Calculated properties

Task: estimate the ωB97M-V//r2SCAN+rVV10 result for adsorbed SiH₄ on TMS-capped α-cristobalite SiO₂(101), 2.4 O-TMS/nm² and 2.4 OH/nm² (coverage 0.61 per nm², intact) (remark: not checked against measurements; one of several forms of this termination).
Answer: E_ad (negative values indicate attraction to the surface) -0.34 eV